Simulation summary

amorphous In-Zn oxide (In:Zn = 1:5), O atom (of a hydroxyl; neighbours Zn at 1.99 Å (which has 5 O), Zn at 2.03 Å (4 O), In at 2.57 Å (4 O); H at 0.994 Å; 0.99 Å from the defect) at interstitial H (charge -1; as a hydroxyl; nearest metals Zn at 2.4 Å, Zn at 2.4 Å, Zn at 2.7 Å, Zn at 2.7 Å and Zn at 3.0 Å) by r2SCAN ΔSCF (remark: a learned potential made the glass; it may ionize in a larger cell; metals trap two of the electrons, and in HSE06 such forms are almost never as stable as charge +1; includes a lasting rearrangement of the glass; without the cell's charged background, about 0.2 eV higher per unit of positive charge) -> core-level O 1s binding-energy shift (relative to its element's mean in the defect-free film) 0.69 eV
hydroxylated (0001) slab of hexagonal La₂O₃ (OH coverage: 10.0 nm⁻²), surface O atom (bonded to H and 2 La, and to Zn of the adsorbate; level with the adsorbate-free surface's top heavy atom; one of 3 alike) beside the adsorbed product of the step O-H* + ZnEt2 → O-ZnEt* + C2H6, adsorption density 0.83 nm⁻² by PBEsol ΔSCF on r2SCAN+rVV10 geometries (remark: its lab check passed, but had no case like this; one of several forms of this termination; the surface is metastable, as it has a lower form; the substrate's O line converged slowly; the product may have lower forms; a little less sure, as it converged slowly) -> core-level O 1s binding-energy shift (relative to the substrate's own line) 2.61 eV
beta-Ga2O3 (C2/m), Be on Ga's site next to F on O's site, charge 0, on the Ga site with 4 O at 1.84 to 1.87 Å and the O site with 3 Ga at 1.84 to 1.94 Å, atom: O with 1 Be at 1.61 Å and 3 Ga at 2.03 to 2.07 Å, 1.6 Å from the defect by HSE06 ΔSCF on r2SCAN geometries (remark: such values missed their lab check) -> core-level O 1s binding-energy shift (relative to the same site in the perfect crystal) -0.34 eV, core-level O 1s binding-energy shift (relative to the mean over O's sites in the perfect crystal) -0.24 eV
m-HfO₂(001) on a-SiO₂, O atom (bonded to 4 Hf at 2.08 to 2.20 Å; 2.7 Å from the defect's centre; 5.2 Å into the monoclinic HfO2 from the interface) at an O vacancy (charge -2; 5.9 Å into the monoclinic HfO2 from the interface) in a stack by r2SCAN ΔSCF on HSE06 geometries (remark: atoms' shifts narrowly missed their lab check; one small model of the interface) -> core-level O 1s binding-energy shift (relative to the mean line inside the monoclinic HfO2 without the defect) -0.27 eV
amorphous HfO2 with 6.7 F per nm², O atom (bonded to H and C, and to Hf of the surface; donating an H bond to F) of intact adsorbed EtOH, coverage 0.84 per nm² by r2SCAN ΔSCF on r2SCAN+rVV10 geometries (remark: not checked against measurements; one small patch, and a learned potential made the glass; the surface is metastable, as it has a lower form; a bond of the surface opens) -> core-level O 1s binding-energy shift (relative to O bonded to H and C in gaseous EtOH) 0.48 eV, initial-state part of the O 1s shift (relative to O bonded to H and C in gaseous EtOH) 2.20 eV, final-state (screening) part of the O 1s shift (relative to O bonded to H and C in gaseous EtOH) -1.72 eV
amorphous Ga-Zn-O with Ga:Zn = 1:1, O atom (neighbours Ga at 1.82 Å (which has 4 O), Ga at 1.93 Å (5 O), Zn at 2.01 Å (4 O); 1.91 Å from the defect) at an O vacancy (charge +2; the missing O was bonded to 2 Ga and 1 Zn; nearest metals Zn at 2.1 Å, Ga at 2.1 Å, Ga at 2.5 Å, Ga at 3.1 Å and Ga at 3.7 Å) by HSE06 ΔSCF on r2SCAN geometries (remark: not checked against measurements; a learned potential made the glass; includes a lasting rearrangement of the glass; without the cell's charged background, about 0.2 eV higher per unit of positive charge) -> core-level O 1s binding-energy shift (relative to its element's mean in the defect-free film) 0.27 eV
amorphous Ga-Zn-O with Ga:Zn = 1:2, O atom (neighbours Zn at 1.81 Å (which has 3 O), Ga at 1.86 Å (4 O), Zn at 1.99 Å (4 O); 2.44 Å from the defect) at an O vacancy (charge +2; the missing O was bonded to 1 Ga and 3 Zn; nearest metals Ga at 2.1 Å, Zn at 2.4 Å, Zn at 2.4 Å, Zn at 2.6 Å and Zn at 3.3 Å) by LAK ΔSCF on r2SCAN geometries (remark: not checked against measurements; a learned potential made the glass; includes a lasting rearrangement of the glass; without the cell's charged background, about 0.2 eV higher per unit of positive charge) -> core-level O 1s binding-energy shift (relative to its element's mean in the defect-free film) -0.41 eV
non-crystalline In–Ga–Zn oxide with [In]:[Ga]:[Zn] = 2:1:3, O atom (neighbours Zn at 1.98 Å (which has 4 O), Zn at 1.98 Å (4 O), Zn at 2.09 Å (4 O), In at 2.10 Å (5 O); 2.54 Å from the defect) at an O vacancy (charge +2; the missing O was bonded to 1 In, 1 Ga and 2 Zn; nearest metals Zn at 2.1 Å, Zn at 2.3 Å, In at 2.4 Å, Ga at 2.4 Å and Zn at 3.3 Å) by HSE06 ΔSCF on r2SCAN geometries (remark: not checked against measurements; a learned potential made the glass; without the cell's charged background, about 0.2 eV higher per unit of positive charge) -> core-level O 1s binding-energy shift (relative to its element's mean in the defect-free film) 0.34 eV
amorphous In-Ga-O with In:Ga = 1:1, O atom (neighbours Ga at 2.01 Å (which has 4 O), In at 2.17 Å (5 O), In at 2.19 Å (6 O), In at 2.22 Å (5 O); 1.63 Å from the defect) at an O vacancy (charge +2; the missing O was bonded to 4 In; nearest metals In at 2.1 Å, In at 2.2 Å, In at 2.2 Å, In at 2.2 Å and Ga at 3.4 Å) by HSE06 ΔSCF on r2SCAN geometries (remark: not checked against measurements; a learned potential made the glass; without the cell's charged background, about 0.2 eV higher per unit of positive charge) -> core-level O 1s binding-energy shift (relative to its element's mean in the defect-free film) 0.64 eV
non-crystalline In–Ga–Zn oxide with [In]:[Ga]:[Zn] = 2:1:1, random atom, pristine by r2SCAN ΔSCF (remark: not checked against measurements; a learned potential made the glass) -> core-level O 1s binding-energy shift (relative to its element's mean in the defect-free film, mean over the 5 sites where it's bonded to 1 In, 1 Ga and 1 Zn) -0.08 eV, core-level Zn 2p binding-energy shift (relative to its element's mean in the defect-free film, mean over 16 sites) -0.16 eV, core-level Zn 2p binding-energy shift (relative to its element's mean in the defect-free film, lowest of 16 sites) -0.57 eV, core-level Zn 2p binding-energy shift (relative to its element's mean in the defect-free film, highest of 16 sites) 0.45 eV, scatter (1σ) of the core-level Zn 2p binding-energy shift (over 16 sites) 0.29 eV
all-amorphous Al₂O₃-on-InGaZnO₄ stack, O atom (bonded to 1 Al at 1.77 Å, 1 Ga at 1.94 Å and 1 In at 2.19 Å; 2.3 Å from the defect's centre; 0.2 Å into the amorphous InGaZnO4 from the interface) at an O vacancy (charge 0; 0.2 Å into the amorphous InGaZnO4 from the interface) in a stack by r2SCAN ΔSCF on HSE06 geometries (remark: atoms' shifts narrowly missed their lab check; one small model of the interface) -> core-level O 1s binding-energy shift (relative to the mean line inside the amorphous InGaZnO4 without the defect) -0.11 eV
crystalline Si(110) with a nitrided SiO₂ overlayer, O atom (bonded to 2 Si at 1.62 Å with an angle of 128°; 3.1 Å from the defect's centre; 2.1 Å into the amorphous SiO2 from the interface) at an N dangling bond (backed by two Si) with O in place of the N (charge 0; 0.1 Å into the amorphous SiO2 from the interface) in a stack by HSE06 ΔSCF (remark: atoms' shifts narrowly missed their lab check; one small model of the interface) -> core-level O 1s binding-energy shift (relative to the mean line inside the amorphous SiO2 without the defect) -0.31 eV
non-crystalline In–Ga–Zn oxide with [In]:[Ga]:[Zn] = 1:4:1, O atom (neighbours Ga at 1.82 Å (which has 4 O), Ga at 1.88 Å (5 O), Zn at 2.06 Å (5 O)), melt-quench model no. 8, without defects by LAK ΔSCF on r2SCAN geometries (remark: not checked against measurements; a learned potential made the glass) -> core-level O 1s binding-energy shift (relative to its element's mean in the defect-free film) -0.25 eV
non-crystalline In–Ga–Zn oxide with [In]:[Ga]:[Zn] = 1:2:1, O atom (neighbours Ga at 1.81 Å (which has 4 O), Zn at 1.87 Å (3 O), In at 2.08 Å (5 O); 2.71 Å from the defect) at an O vacancy (charge 0; the missing O was bonded to 1 In, 1 Ga and 1 Zn; nearest metals Ga at 1.7 Å, In at 1.8 Å, Zn at 1.9 Å, Ga at 3.7 Å and In at 4.0 Å) by r2SCAN ΔSCF (remark: not checked against measurements; a learned potential made the glass) -> core-level O 1s binding-energy shift (relative to its element's mean in the defect-free film) -0.31 eV
amorphous SiO2 on amorphous InGaZnO4, O atom (bonded to 1 H at 1.04 Å and 2 Ga at 1.84 to 1.98 Å; bonded to the added H; 4.6 Å into the amorphous InGaZnO4 from the interface) at a Ga vacancy with added 3 H (charge 0; 3.0 Å into the amorphous InGaZnO4 from the interface) in a stack by r2SCAN ΔSCF on HSE06 geometries (remark: atoms' shifts narrowly missed their lab check; one small model of the interface; includes a wider rearrangement of the stack; an unsure alignment; atoms move off their sites) -> core-level O 1s binding-energy shift (relative to the mean line inside the amorphous InGaZnO4 without the defect) 0.95 eV
all-amorphous HfO₂-on-InGa₃Zn₂O₈ stack, O atom (bonded to 3 Hf at 2.10 to 2.12 Å; 1.7 Å into the amorphous HfO2 from the interface) in a stack by PBEsol ΔSCF on HSE06 geometries (remark: atoms' shifts narrowly missed their lab check; one small model of the interface) -> core-level O 1s binding-energy shift (relative to the mean line inside the amorphous HfO2) 0.33 eV, initial-state part of the O 1s shift (relative to the mean line inside the amorphous HfO2) 0.35 eV, final-state (screening) part of the O 1s shift (relative to the mean line inside the amorphous HfO2) -0.02 eV
amorphous Al₂O₃ surface at a coverage of 7.2 OH per nm², O atom (bonded to C and Hf; O-C 1.41 Å, O-Hf 1.99 Å; one of 2 alike) of intact adsorbed Hf(OiPr)4, adsorption density 0.45 nm⁻² by HSE06 ΔSCF on r2SCAN+rVV10 geometries (remark: not checked against measurements; one small patch, and a learned potential made the glass; the surface is metastable, as it has a lower form) -> core-level O 1s binding-energy shift (relative to O bonded to C and Hf in gaseous Hf(OiPr)4) -1.15 eV
sinoite (disilicon dinitride oxide), point defect V_N, charge +3, atom: O with 3 Si at 1.76 to 1.93 Å, 4.6 Å from the defect by r2SCAN ΔSCF (remark: such values missed their lab check; metastable, as the same atoms form a lower defect; a lower, rearranged state exists) -> core-level O 1s binding-energy shift (relative to the perfect crystal) 2.73 eV, initial-state part of the O 1s shift (relative to the perfect crystal) 3.15 eV, final-state (screening) part of the O 1s shift (relative to the perfect crystal) -0.42 eV
Si(001)/SiO₂/HfO₂ stack, O atom (bonded to 2 Si at 1.62 to 1.70 Å and 1 Hf at 2.42 Å; 2.5 Å from the defect's centre; 0.9 Å into the amorphous SiO2 from the SiO2/HfO2 interface nearest the channel's upper face) at an O vacancy (charge 0; 1.6 Å into the amorphous SiO2 from the SiO2/HfO2 interface nearest the channel's upper face) in a stack by PBEsol ΔSCF on HSE06 geometries (remark: atoms' shifts narrowly missed their lab check; one small model of the interface) -> core-level O 1s binding-energy shift (relative to the mean line inside the amorphous SiO2 on the channel's upper face without the defect) 0.54 eV, initial-state part of the O 1s shift (relative to the mean line inside the amorphous SiO2 on the channel's upper face without the defect) 0.89 eV, final-state (screening) part of the O 1s shift (relative to the mean line inside the amorphous SiO2 on the channel's upper face without the defect) -0.35 eV
cubic yttrium sesquioxide (Ia-3), F_O–Hf_Y complex, charge 0, on the Y site with 6 O at 2.25 to 2.33 Å, atom: O with 1 Hf at 2.07 Å and 3 Y at 2.33 to 2.40 Å, 2.1 Å from the defect by PBEsol ΔSCF on r2SCAN geometries (remark: such values missed their lab check) -> core-level O 1s binding-energy shift (relative to the perfect crystal) 0.32 eV
amorphous In-Ga-O with In:Ga = 1:2, O atom (of a hydroxyl; neighbours Ga at 1.90 Å (which has 4 O), Ga at 2.15 Å (6 O), In at 2.59 Å (5 O); H at 0.986 Å; 0.99 Å from the defect) at interstitial H (charge +1; as a hydroxyl; nearest metals Ga at 2.3 Å, Ga at 2.7 Å, In at 2.7 Å, Ga at 2.8 Å and Ga at 2.9 Å) by HSE06 ΔSCF on r2SCAN geometries (remark: a learned potential made the glass; includes a lasting rearrangement of the glass; without the cell's charged background, about 0.2 eV higher per unit of positive charge) -> core-level O 1s binding-energy shift (relative to its element's mean in the defect-free film) 1.20 eV
amorphous In-Ga-O with In:Ga = 2:1, O atom (neighbours In at 2.07 Å (which has 5 O), In at 2.07 Å (5 O), In at 2.09 Å (6 O)), melt-quench model no. 6, without defects by HSE06 ΔSCF on r2SCAN geometries (remark: not checked against measurements; a learned potential made the glass) -> core-level O 1s binding-energy shift (relative to its element's mean in the defect-free film) -0.43 eV
Ti(0001) (clean surface), O atom (in OH; bonded to H, and to 3 Ti of the surface) of the adsorbed product of the step H2O → OH* + H* (H2O dissociates at a bond to H), adsorption density 0.84 nm⁻² by RPBE ΔSCF on r2SCAN+rVV10 geometries (remark: not checked against measurements; the product may have lower forms) -> core-level O 1s binding-energy shift (relative to O bonded to 2 H in gaseous H2O, after adding the adsorbate-free surface's work function) -2.88 eV
amorphous In-Ga-O with In:Ga = 1:5, O atom (of those within 4 Å) whose 1s level changes most at an O vacancy holding one H (charge -1; with two electrons trapped on metals) by r2SCAN ΔSCF (remark: not checked against measurements; a learned potential made the glass; without the cell's charged background, about 0.2 eV higher per unit of positive charge; some sites may ionize in a larger cell; some sites aren't minima in HSE06; some sites include a lasting rearrangement of the glass; most sites are probably less stable than at charge +1) -> core-level O 1s binding-energy shift (relative to its element's mean in the defect-free film, mean over 29 sites) -0.41 eV, core-level O 1s binding-energy shift (relative to its element's mean in the defect-free film, lowest of 29 sites) -1.38 eV, core-level O 1s binding-energy shift (relative to its element's mean in the defect-free film, highest of 29 sites) 0.96 eV, core-level O 1s binding-energy shift (relative to its element's mean in the defect-free film, mean over the 12 sites where it's bonded to 3 Ga) -0.12 eV, core-level O 1s binding-energy shift (relative to its element's mean in the defect-free film, mean over the 10 sites where it's bonded to 1 In and 2 Ga) -0.60 eV